Calculated properties

Within rev-vdW-DF2, SiBrCl₂ on Si-terminated NbSi₂(10-12) is found to have a shortest bond from adsorbate Si to surface Nb of 2.59 Å, a shortest bond from adsorbate Br to surface Nb of 2.97 Å, a longest Cl-Si bond length within the adsorbate of 2.11 Å and a Si-Br bond length within the adsorbate of 2.44 Å.